Relaxed structures from a DFT study of an N vacancy near the interface of Al2SiO5 on GaN(0001)

They can include metastable forms and reference structures, such as a clean host or a free molecule. Learned potentials proposed many of the starting structures, and made any amorphous part.

A reaction's end (Al30Ga75H6N74O76Si15, charge +1), relaxed in r2SCAN:
276
Lattice="11.4785 0 0 -0.4415 11.47 0 0.5053 -0.5656 23.5528" pbc="T T T"
N 3.591 0.919 0.024
N 0.479 1.676 0.044
N 10.317 7.823 0.009
N 7.222 8.614 0.043
N 1.012 10.111 -0.002
N 2.706 3.962 0.118
N 8.09 5.552 0.07
N 9.388 10.867 0.053
Ga 8.461 0.724 0.493
Ga 5.387 1.506 0.505
Ga 7.578 3.729 0.543
H 1.998 6.873 0.538
Ga 10.683 3.007 0.641
Ga 4.522 4.508 0.607
Ga 9.878 6.008 0.621
Ga 6.723 6.821 0.623
Ga 5.845 9.856 0.568
Ga 2.816 10.561 0.606
Ga 2.253 2.176 0.695
Ga 3.798 7.553 0.684
Ga 0.504 8.412 0.702
Ga 8.935 9.079 0.694
Ga -0.331 11.392 0.692
Ga 1.42 5.175 0.777
N 8.48 0.68 2.471
N 5.401 1.444 2.481
N 7.607 3.736 2.51
N 5.85 9.88 2.529
N 2.301 2.183 2.617
N 10.697 2.976 2.585
N 4.518 4.496 2.571
N 9.837 6.035 2.572
N 6.734 6.805 2.578
N 3.651 7.563 2.609
N 0.576 8.323 2.595
N 8.962 9.089 2.612
N 2.763 10.612 2.557
N -0.333 11.37 2.611
N 1.432 5.262 2.677
Ga 6.725 0.188 3.173
Ga 3.654 0.921 3.209
Ga 8.916 2.46 3.174
Ga 5.848 3.222 3.175
Ga 2.777 3.968 3.247
Ga 8.054 5.518 3.189
Ga 4.98 6.268 3.222
Ga 10.269 7.806 3.249
Ga 7.167 8.591 3.204
Ga 4.096 9.36 3.221
Ga 9.36 10.89 3.216
Ga 0.534 1.694 3.252
Ga 11.127 4.751 3.257
Ga 1.9 7.049 3.266
Ga 1.014 10.124 3.254
N 6.729 0.178 5.129
N 8.933 2.458 5.126
N 5.845 3.225 5.127
N 8.057 5.521 5.141
N 3.639 0.925 5.159
N 0.545 1.689 5.193
N 2.758 3.977 5.184
N 11.144 4.752 5.184
N 4.961 6.282 5.159
N 1.878 7.06 5.194
N 10.277 7.825 5.181
N 7.167 8.591 5.152
N 4.082 9.352 5.163
N 0.996 10.117 5.187
N 9.374 10.885 5.158
Ga 11.577 -0.094 5.838
Ga 8.492 0.685 5.795
Ga 5.402 1.45 5.786
Ga 2.317 2.196 5.83
Ga 10.691 2.966 5.803
Ga 7.609 3.731 5.774
Ga 4.527 4.499 5.798
Ga 1.439 5.263 5.812
Ga 9.821 6.033 5.795
Ga 6.725 6.799 5.784
Ga 3.655 7.565 5.815
Ga 0.563 8.339 5.843
Ga 8.932 9.099 5.802
Ga 5.845 9.866 5.801
Ga 2.763 10.618 5.838
N 8.504 0.683 7.74
N 5.389 1.457 7.727
N 10.702 2.971 7.744
N 7.608 3.729 7.721
N 4.512 4.506 7.739
N 1.441 5.271 7.75
N 9.835 6.037 7.728
N 6.714 6.796 7.725
N 8.937 9.092 7.748
N 5.835 9.866 7.747
N 11.571 -0.1 7.795
N 2.309 2.197 7.788
N 3.653 7.561 7.75
N 0.573 8.355 7.786
N 2.753 10.612 7.791
Ga 8.056 5.529 8.319
Ga 6.724 0.193 8.351
Ga 3.649 0.919 8.418
Ga 0.527 1.691 8.404
Ga 8.94 2.468 8.381
Ga 5.831 3.241 8.371
Ga 2.758 4 8.4
Ga 11.156 4.756 8.366
Ga 4.953 6.279 8.409
Ga 1.896 7.054 8.397
Ga 10.278 7.822 8.373
Ga 7.163 8.578 8.372
Ga 4.078 9.326 8.435
Ga 9.353 10.864 8.432
Ga 0.995 10.137 8.48
N 8.075 5.545 10.24
N 6.716 0.223 10.27
N 8.95 2.486 10.337
N 5.82 3.259 10.312
N 11.169 4.753 10.311
N 1.902 7.052 10.323
N 10.308 7.811 10.304
N 7.149 8.567 10.306
N 3.644 0.915 10.38
N 0.506 1.688 10.362
N 2.745 4.003 10.363
N 4.944 6.258 10.361
N 4.074 9.299 10.383
N 9.312 10.854 10.407
N 0.983 10.17 10.487
Ga 5.408 1.461 10.944
Ga 2.292 2.203 10.886
Ga 7.601 3.791 10.858
Ga 9.832 6.038 10.859
Ga 6.721 6.778 10.895
Ga 0.584 8.32 10.938
Ga 5.849 9.881 10.902
Ga 8.442 0.71 10.969
Ga 10.7 3.003 10.976
Ga 4.507 4.505 11.039
Ga 1.436 5.298 10.957
Ga 8.913 9.016 11.016
Ga 11.488 -0.069 11.052
Ga 3.645 7.523 11.112
Ga 2.82 10.594 11.115
H 9.031 8.654 12.494
O 6.022 10.344 12.609
O 2.24 2.088 12.746
O 7.568 3.832 12.704
O 9.784 5.671 12.703
O 6.839 6.416 12.68
O 0.963 8.19 12.743
O 8.35 1.087 12.835
O 5.458 1.81 12.802
O 11.088 0.37 12.9
O 11.1 3.157 12.876
O 4.175 4.158 12.902
O 1.183 5.46 12.853
O 3.577 7.084 12.89
O 3.327 10.488 12.877
Al 7.113 2.261 13.414
Al 0.615 1.779 13.501
Al 11.139 4.832 13.475
Al 8.182 5.434 13.508
Al 3.871 2.246 13.597
Al 2.154 6.664 13.776
Al 9.508 0.183 13.885
O 8.145 10.094 14.017
Si 6.458 10.084 14.1
Si 0.558 8.838 14.168
Al 6.356 7.059 14.285
Si 4.295 4.771 14.428
O 1.343 10.223 14.414
Si 2.878 10.82 14.371
O 10.502 8.894 14.481
O 8.131 7.049 14.618
O 5.939 8.662 14.64
O 3.457 0.92 14.67
O 5.57 5.607 14.842
O 8.711 4.489 14.896
Al 8.842 8.642 14.857
O 7.109 2.41 15.085
O 4.104 3.262 15.129
O 2.949 5.5 15.059
O 1.161 7.556 15.061
O 6.487 -0.266 15.157
O 0.771 1.736 15.172
O 11.165 5.249 15.246
O 9.721 0.752 15.467
O 3.56 10.29 15.826
Si 9.741 4.76 16.028
Al 11.553 6.76 16.386
O 8.635 9.237 16.433
Al 5.623 -0.376 16.642
Al 1.049 0.845 16.559
Si 6.666 2.453 16.576
Al 3.641 2.376 16.716
O 5.308 1.521 16.841
O 0.733 10.597 16.83
O 10.082 3.371 16.855
O 1.733 3.497 16.935
Al 2.75 4.994 16.887
Al 9.482 1.382 17.003
O 9.699 6.116 16.962
O 6.581 3.901 17.23
O 2.674 0.988 17.299
O 1.485 6.181 17.289
O 11.172 8.144 17.39
Al 2.655 10.668 17.362
O 7.769 1.625 17.53
O 3.961 6.655 17.577
Al 11.69 3.244 17.696
O 3.974 3.88 17.731
O 6.736 6.775 17.77
Si 8.145 9.708 17.842
O 6.528 10.13 17.763
O 11.293 1.397 17.874
Si 0.388 9.442 17.928
O 2.035 9.088 18.117
O 9.353 -0.271 18.249
Al 8.456 6.746 18.248
Al 2.455 7.366 18.205
O 4.205 10.817 18.201
Si 5.323 6.918 18.503
Al 5.519 4.094 18.589
O 8.448 8.459 18.842
Al 10.756 0.154 19.237
O 11.313 4.077 19.169
Al 5.425 10.079 19.214
O 11.271 10.212 19.184
O 8.838 5.322 19.297
O 4.962 8.312 19.288
Al 7.521 1.74 19.375
O 9.146 2.548 19.471
O 6.19 2.844 19.65
O 5.312 5.604 19.555
Si 9.763 4.094 19.683
O 2.091 6.879 19.767
O 7.045 0.098 19.955
O 10.7 0.905 20.893
O 5.32 10.046 21.098
Si 2.409 6.457 21.228
O 1.752 -0.361 21.309
O 1.425 2.623 21.315
O 10.11 3.785 21.315
O 11.543 5.983 21.251
O 9.325 7.365 21.316
O 2.909 9.037 21.25
O 8.007 9.892 21.341
O 7.642 1.967 21.353
O 4.589 2.738 21.418
O 2.264 4.841 21.447
O 6.301 7.514 21.364
O 0.198 8.661 21.393
Al 9.425 2.124 21.515
Si 6.238 2.97 21.5
O 6.712 4.512 21.505
Al 5.644 5.879 21.488
Al 4.588 8.448 21.509
Si 6.722 10.838 21.474
Al 0.426 4.277 21.568
O 3.997 6.687 21.573
Al 0.849 1.023 21.731
Al 7.875 8.18 21.689
Al 3.026 3.29 21.819
Si 10.838 7.313 21.772
Si 1.508 9.578 21.751
H 1.802 7.124 22.392
H 4.039 0.35 22.557
H 8.561 5.002 22.602
H 9.894 10.233 22.586
N 7.164 -0.336 23.263
N 9.472 1.93 23.422
N 6.313 2.701 23.417
N 11.724 4.212 23.528
N 5.483 5.707 23.537
N 4.598 8.721 23.5

A reaction's end (Al30Ga75H6N74O76Si15, charge +1), relaxed in r2SCAN under constraints:
276
Lattice="11.4785 0 0 -0.4415 11.47 0 0.5053 -0.5656 23.5528" pbc="T T T"
N 3.585 0.881 0.006
H 2.37 6.738 0.042
N 7.166 8.599 0.047
N 2.75 3.905 0.116
N 8.118 5.534 0.093
N 10.136 7.887 0.073
N 0.933 10.13 0.057
N 9.34 10.896 0.07
Ga 8.446 0.756 0.473
Ga 5.381 1.486 0.465
Ga 7.608 3.725 0.529
Ga 10.727 3.035 0.621
Ga 4.549 4.483 0.591
Ga 6.744 6.795 0.639
Ga 3.786 7.429 0.627
Ga 5.791 9.818 0.572
Ga 2.779 10.517 0.612
Ga 2.254 2.161 0.683
Ga 1.521 5.281 0.676
Ga 9.867 6.042 0.66
Ga 0.451 8.349 0.693
Ga 8.84 9.129 0.739
Ga -0.379 11.428 0.711
N 5.393 1.451 2.443
N 8.464 0.703 2.457
N 7.604 3.737 2.495
N 5.83 9.884 2.523
N 2.297 2.185 2.606
N 10.709 2.994 2.565
N 4.531 4.489 2.556
N 1.452 5.303 2.598
N 9.834 6.05 2.596
N 6.737 6.808 2.594
N 3.654 7.558 2.578
N 0.554 8.334 2.598
N 8.928 9.117 2.647
N 2.75 10.608 2.551
N -0.356 11.396 2.621
Ga 6.713 0.195 3.156
Ga 3.649 0.923 3.192
Ga 8.924 2.475 3.161
Ga 5.849 3.219 3.167
Ga 2.775 3.985 3.205
Ga 11.154 4.775 3.221
Ga 8.051 5.52 3.193
Ga 4.976 6.269 3.21
Ga 1.899 7.073 3.246
Ga 7.143 8.596 3.221
Ga 4.08 9.347 3.206
Ga 0.99 10.129 3.239
Ga 9.339 10.914 3.226
Ga 0.533 1.711 3.254
Ga 10.254 7.83 3.254
N 6.724 0.186 5.115
N 3.638 0.932 5.144
N 8.934 2.469 5.115
N 5.844 3.227 5.119
N 8.053 5.524 5.143
N 0.542 1.701 5.191
N 2.753 3.989 5.153
N 11.153 4.764 5.158
N 4.957 6.287 5.151
N 1.874 7.071 5.181
N 10.267 7.838 5.186
N 7.154 8.599 5.164
N 4.074 9.358 5.153
N 0.987 10.129 5.178
N 9.364 10.9 5.165
Ga 11.572 -0.082 5.832
Ga 8.483 0.699 5.791
Ga 5.398 1.454 5.779
Ga 2.317 2.209 5.811
Ga 10.692 2.982 5.791
Ga 7.607 3.736 5.77
Ga 4.521 4.504 5.782
Ga 1.441 5.275 5.797
Ga 9.823 6.039 5.781
Ga 6.719 6.802 5.782
Ga 3.651 7.571 5.806
Ga 0.557 8.35 5.832
Ga 8.922 9.111 5.802
Ga 5.833 9.876 5.799
Ga 2.755 10.625 5.825
N 8.496 0.694 7.738
N 5.387 1.462 7.722
N 10.699 2.98 7.737
N 7.606 3.734 7.718
N 4.51 4.511 7.727
N 1.441 5.279 7.738
N 9.834 6.041 7.718
N 6.712 6.802 7.725
N 3.652 7.569 7.744
N 8.931 9.101 7.749
N 5.829 9.876 7.747
N 11.566 -0.091 7.791
N 2.309 2.206 7.774
N 0.57 8.364 7.778
N 2.75 10.621 7.782
Ga 8.055 5.534 8.313
Ga 6.72 0.201 8.355
Ga 3.646 0.929 8.41
Ga 0.528 1.7 8.393
Ga 8.938 2.476 8.379
Ga 5.829 3.246 8.365
Ga 2.757 4.006 8.389
Ga 11.156 4.764 8.356
Ga 4.95 6.284 8.401
Ga 1.894 7.064 8.385
Ga 10.274 7.829 8.361
Ga 7.158 8.586 8.369
Ga 4.073 9.335 8.431
Ga 9.347 10.875 8.426
Ga 0.992 10.145 8.47
N 8.073 5.546 10.237
N 6.715 0.229 10.279
N 8.95 2.491 10.338
N 5.819 3.262 10.308
N 11.17 4.759 10.304
N 1.9 7.062 10.313
N 10.305 7.815 10.294
N 7.148 8.575 10.306
N 3.645 0.926 10.373
N 0.51 1.694 10.356
N 2.744 4.008 10.355
N 4.942 6.265 10.355
N 4.071 9.31 10.383
N 9.307 10.863 10.401
N 0.982 10.179 10.479
Ga 9.83 6.043 10.849
Ga 5.409 1.468 10.949
Ga 2.294 2.209 10.885
Ga 7.599 3.793 10.861
Ga 1.439 5.308 10.942
Ga 6.721 6.784 10.889
Ga 0.58 8.329 10.928
Ga 5.847 9.886 10.907
Ga 11.484 -0.065 11.042
Ga 8.441 0.718 10.978
Ga 10.703 3.007 10.965
Ga 4.507 4.509 11.027
Ga 8.914 9.024 11.01
Ga 3.642 7.531 11.103
Ga 2.815 10.608 11.107
H 9.053 8.68 12.49
O 6.013 10.327 12.622
O 7.559 3.831 12.708
O 9.788 5.665 12.694
O 6.85 6.431 12.677
O 0.95 8.21 12.733
O 5.464 1.807 12.815
O 2.247 2.079 12.752
O 1.194 5.469 12.838
O 11.077 0.365 12.894
O 8.346 1.089 12.852
O 11.113 3.152 12.868
O 4.186 4.157 12.89
O 3.577 7.108 12.883
O 3.328 10.566 12.874
Al 7.114 2.267 13.444
Al 11.154 4.83 13.449
Al 0.615 1.764 13.493
Al 8.183 5.437 13.498
Al 3.879 2.247 13.6
Al 2.169 6.658 13.777
Al 9.504 0.177 13.894
O 8.142 10.086 14.024
Si 6.457 10.074 14.112
Si 0.559 8.845 14.165
Al 6.37 7.062 14.288
Si 4.323 4.766 14.413
O 1.349 10.233 14.405
Si 2.878 10.844 14.377
O 10.509 8.914 14.505
O 8.144 7.059 14.619
O 3.452 0.946 14.716
O 5.937 8.656 14.662
O 5.601 5.596 14.83
O 8.692 4.485 14.886
Al 8.85 8.651 14.88
O 2.976 5.495 15.035
O 7.098 2.409 15.126
O 4.138 3.265 15.127
O 1.157 7.553 15.051
O 6.491 -0.28 15.178
O 0.746 1.659 15.166
O 11.18 5.21 15.219
O 9.695 0.723 15.489
O 3.559 10.278 15.819
Si 9.749 4.739 15.993
Al 0.083 6.729 16.376
Al 1.029 0.738 16.532
O 8.653 9.263 16.454
Si 6.644 2.411 16.619
Al 5.618 -0.398 16.656
Al 3.584 2.323 16.674
O 10.09 3.333 16.8
O 1.786 3.439 16.815
O 0.752 10.491 16.825
O 5.285 1.477 16.858
Al 2.793 4.955 16.863
O 9.719 6.106 16.909
Al 9.475 1.399 17.009
O 1.509 6.133 17.231
O 2.644 0.918 17.301
O 6.556 3.831 17.333
O 11.186 8.073 17.449
Al 2.65 10.604 17.362
O 4.001 6.588 17.519
O 7.756 1.58 17.573
Al 0.26 3.203 17.583
O 6.763 6.783 17.75
O 11.309 1.361 17.835
O 3.942 3.793 17.762
O 6.541 10.097 17.813
Si 8.167 9.691 17.879
Si 0.41 9.374 17.962
Al 8.483 6.728 18.217
Al 2.49 7.272 18.192
O 2.055 9.008 18.17
O 4.195 10.751 18.206
O 9.356 -0.289 18.323
Si 5.345 6.843 18.479
Al 5.452 3.986 18.663
O 8.499 8.424 18.843
O 11.372 4.098 19.023
Al 10.805 0.158 19.226
O 8.905 5.296 19.213
Al 5.401 9.991 19.213
O 11.326 10.211 19.192
O 4.929 8.226 19.295
Al 7.566 1.689 19.438
O 9.224 2.532 19.424
O 5.347 5.545 19.524
Si 9.845 4.083 19.583
O 2.252 6.549 19.682
O 6.138 2.718 19.76
O 6.982 0.07 20.043
O 10.852 0.942 20.868
O 5.199 9.948 21.097
O 10.252 3.854 21.227
O 1.924 -0.451 21.317
O 7.789 2.028 21.317
O 1.631 2.643 21.27
Si 2.353 6.604 21.256
O 9.27 7.178 21.302
O 7.892 9.739 21.31
O 4.763 3.73 21.418
O 7.065 4.595 21.437
O 0.325 6.284 21.369
O 6.276 7.354 21.36
O 2.433 8.378 21.446
Al 9.559 2.168 21.496
Si 6.429 3.118 21.489
Al 5.604 5.647 21.483
Al 4.696 8.265 21.541
O 11.348 8.859 21.521
Si 6.65 10.727 21.492
O 3.979 6.614 21.607
Al 1.03 1.03 21.676
Al 0.461 4.421 21.65
O 2.198 4.984 21.684
Al 7.831 8.034 21.699
Al 3.104 3.485 21.835
Si 10.721 7.394 21.881
Si 1.317 9.513 21.867
H 4 0.269 22.542
H 8.537 5.002 22.623
H 9.881 10.228 22.608
N 7.142 -0.367 23.24
N 6.332 2.677 23.329
H 1.501 6.667 23.346
N 9.517 1.954 23.401
N 1.001 1.116 23.548
N 11.744 4.268 23.547
N 5.576 5.643 23.528
N 4.552 8.666 23.473

A reaction's end (Al30Ga75H6N74O76Si15, charge +1), relaxed in r2SCAN:
276
Lattice="11.4785 0 0 -0.4415 11.47 0 0.5053 -0.5656 23.5528" pbc="T T T"
N 3.598 0.917 0.025
N 0.486 1.675 0.044
N 10.324 7.822 0.01
N 7.229 8.613 0.044
N 1.019 10.11 -0.001
N 2.713 3.96 0.119
N 8.097 5.551 0.071
N 9.395 10.865 0.054
Ga 8.468 0.722 0.494
Ga 5.394 1.504 0.506
Ga 7.585 3.727 0.544
H 2.01 6.869 0.535
Ga 10.69 3.005 0.641
Ga 4.529 4.506 0.608
Ga 9.885 6.006 0.623
Ga 6.73 6.82 0.624
Ga 5.851 9.854 0.569
Ga 2.823 10.559 0.607
Ga 2.26 2.174 0.696
Ga 3.804 7.551 0.684
Ga 0.509 8.412 0.704
Ga 8.942 9.077 0.695
Ga -0.324 11.391 0.693
Ga 1.428 5.174 0.777
N 8.488 0.679 2.472
N 5.408 1.443 2.482
N 7.614 3.735 2.511
N 5.857 9.878 2.53
N 2.308 2.181 2.618
N 10.704 2.975 2.586
N 4.526 4.495 2.572
N 9.844 6.033 2.573
N 6.742 6.803 2.579
N 3.659 7.561 2.61
N 0.583 8.321 2.596
N 8.97 9.088 2.613
N 2.771 10.61 2.558
N -0.326 11.368 2.612
N 1.439 5.26 2.677
Ga 6.733 0.186 3.174
Ga 3.662 0.92 3.21
Ga 8.923 2.458 3.175
Ga 5.855 3.22 3.176
Ga 2.784 3.966 3.248
Ga 8.061 5.516 3.19
Ga 4.987 6.266 3.223
Ga 7.174 8.589 3.205
Ga 4.103 9.358 3.222
Ga 9.367 10.888 3.218
Ga 0.541 1.693 3.254
Ga 11.135 4.749 3.258
Ga 1.907 7.048 3.267
Ga 10.276 7.804 3.251
Ga 1.022 10.122 3.255
N 6.737 0.177 5.13
N 8.94 2.456 5.127
N 5.852 3.223 5.128
N 8.064 5.519 5.142
N 3.647 0.923 5.16
N 0.552 1.687 5.194
N 2.765 3.976 5.185
N 11.152 4.75 5.185
N 4.968 6.281 5.16
N 1.885 7.058 5.196
N 10.284 7.823 5.182
N 7.174 8.589 5.152
N 4.089 9.351 5.165
N 1.003 10.115 5.188
N 9.381 10.883 5.159
Ga 11.584 -0.096 5.839
Ga 8.499 0.683 5.796
Ga 5.409 1.448 5.787
Ga 2.324 2.195 5.831
Ga 10.699 2.964 5.804
Ga 7.616 3.73 5.775
Ga 4.534 4.498 5.799
Ga 1.446 5.262 5.813
Ga 9.828 6.031 5.796
Ga 6.732 6.797 5.785
Ga 3.663 7.563 5.816
Ga 0.57 8.338 5.844
Ga 8.939 9.097 5.803
Ga 5.852 9.864 5.802
Ga 2.77 10.616 5.839
N 8.511 0.681 7.741
N 5.396 1.456 7.728
N 10.709 2.969 7.745
N 7.616 3.728 7.722
N 4.519 4.505 7.739
N 9.842 6.035 7.728
N 6.721 6.795 7.726
N 8.944 9.09 7.749
N 5.842 9.864 7.748
N 11.578 -0.102 7.796
N 2.317 2.195 7.789
N 1.448 5.269 7.751
N 3.66 7.559 7.751
N 0.58 8.354 7.787
N 2.76 10.611 7.792
Ga 8.064 5.528 8.32
Ga 6.731 0.192 8.352
Ga 3.656 0.918 8.419
Ga 0.534 1.689 8.405
Ga 8.947 2.466 8.382
Ga 5.838 3.239 8.372
Ga 2.765 3.998 8.401
Ga 11.163 4.754 8.367
Ga 4.96 6.277 8.41
Ga 1.903 7.053 8.398
Ga 10.285 7.82 8.373
Ga 7.17 8.577 8.373
Ga 4.085 9.324 8.436
Ga 9.36 10.863 8.433
Ga 1.002 10.135 8.482
N 8.082 5.543 10.241
N 6.723 0.221 10.271
N 8.957 2.484 10.338
N 5.827 3.257 10.313
N 11.176 4.752 10.312
N 1.909 7.051 10.325
N 10.315 7.809 10.305
N 7.157 8.566 10.307
N 3.651 0.913 10.381
N 0.513 1.687 10.363
N 2.752 4.001 10.364
N 4.951 6.257 10.362
N 4.081 9.297 10.384
N 9.319 10.852 10.407
N 0.99 10.168 10.488
Ga 5.415 1.459 10.945
Ga 2.299 2.201 10.887
Ga 7.608 3.789 10.859
Ga 9.838 6.036 10.86
Ga 6.728 6.776 10.896
Ga 0.591 8.319 10.94
Ga 5.856 9.879 10.903
Ga 8.449 0.708 10.97
Ga 10.707 3.001 10.977
Ga 4.514 4.503 11.04
Ga 1.443 5.296 10.958
Ga 8.921 9.014 11.017
Ga 11.495 -0.07 11.053
Ga 3.652 7.521 11.113
Ga 2.826 10.592 11.116
H 9.04 8.654 12.495
O 6.029 10.341 12.61
O 2.247 2.086 12.747
O 7.575 3.829 12.705
O 9.792 5.669 12.704
O 6.846 6.414 12.681
O 0.97 8.189 12.744
O 8.357 1.084 12.836
O 5.465 1.808 12.803
O 11.094 0.368 12.901
O 11.107 3.155 12.877
O 4.182 4.156 12.903
O 1.19 5.458 12.854
O 3.583 7.083 12.891
O 3.335 10.489 12.878
Al 7.12 2.259 13.415
Al 0.623 1.776 13.502
Al 11.147 4.83 13.476
Al 8.189 5.432 13.509
Al 3.878 2.244 13.598
Al 2.161 6.662 13.777
Al 9.515 0.181 13.886
O 8.152 10.092 14.018
Si 6.465 10.082 14.101
Si 0.565 8.836 14.17
Al 6.363 7.057 14.286
Si 4.303 4.769 14.429
O 1.351 10.221 14.415
Si 2.885 10.82 14.373
O 10.509 8.894 14.483
O 8.139 7.047 14.619
O 5.946 8.66 14.642
O 3.463 0.919 14.673
O 5.577 5.606 14.843
O 8.717 4.487 14.897
Al 8.849 8.64 14.858
O 7.116 2.408 15.086
O 4.112 3.26 15.13
O 2.956 5.498 15.06
O 1.167 7.553 15.062
O 6.494 -0.268 15.158
O 0.777 1.732 15.173
O 11.172 5.246 15.247
O 9.727 0.749 15.468
O 3.567 10.288 15.828
Si 9.748 4.758 16.029
Al 0.081 6.757 16.387
O 8.642 9.234 16.435
Al 5.63 -0.378 16.643
Al 1.056 0.843 16.56
Si 6.673 2.451 16.576
Al 3.648 2.373 16.715
O 5.316 1.519 16.842
O 0.74 10.594 16.831
O 10.089 3.369 16.856
O 1.739 3.494 16.935
Al 2.756 4.99 16.888
Al 9.489 1.379 17.003
O 9.706 6.113 16.963
O 6.587 3.899 17.231
O 2.681 0.986 17.301
O 1.492 6.178 17.29
O 11.18 8.141 17.392
Al 2.662 10.665 17.363
O 7.776 1.623 17.531
O 3.969 6.653 17.579
Al 11.697 3.241 17.696
O 3.98 3.877 17.732
O 6.743 6.773 17.772
Si 8.152 9.706 17.843
O 6.535 10.128 17.764
O 11.3 1.395 17.875
Si 0.396 9.439 17.929
O 2.043 9.086 18.118
O 9.36 -0.274 18.25
Al 8.463 6.743 18.249
Al 2.462 7.364 18.206
O 4.212 10.815 18.202
Si 5.33 6.917 18.505
Al 5.525 4.091 18.59
O 8.455 8.456 18.844
Al 10.763 0.151 19.238
O 11.32 4.074 19.17
Al 5.432 10.077 19.215
O 11.278 10.21 19.185
O 8.845 5.32 19.298
O 4.969 8.31 19.29
Al 7.528 1.738 19.376
O 9.153 2.545 19.473
O 5.319 5.602 19.557
O 6.197 2.842 19.651
Si 9.77 4.092 19.684
O 2.097 6.877 19.768
O 7.051 0.096 19.956
O 10.708 0.902 20.894
O 5.327 10.044 21.1
Si 2.417 6.455 21.229
O 1.759 -0.363 21.31
O 1.432 2.622 21.316
O 10.117 3.783 21.316
O 11.549 5.981 21.251
O 9.332 7.364 21.317
O 2.916 9.035 21.251
O 8.014 9.891 21.342
O 7.648 1.964 21.355
O 4.596 2.736 21.419
O 2.27 4.839 21.449
O 6.309 7.512 21.365
O 0.206 8.658 21.394
Al 9.432 2.122 21.515
Si 6.245 2.968 21.5
O 6.72 4.509 21.506
Al 5.651 5.877 21.489
Al 4.595 8.446 21.51
Si 6.729 10.837 21.475
Al 0.433 4.275 21.569
O 4.004 6.685 21.575
Al 0.856 1.022 21.732
Al 7.883 8.178 21.69
Al 3.034 3.288 21.82
Si 10.845 7.311 21.773
Si 1.515 9.576 21.752
H 1.808 7.122 22.393
H 4.046 0.348 22.558
H 8.568 5.001 22.603
H 9.902 10.232 22.587
N 7.171 -0.338 23.264
N 9.479 1.928 23.423
N 6.32 2.699 23.418
N 11.731 4.211 23.529
N 5.491 5.705 23.538
N 4.605 8.719 23.501
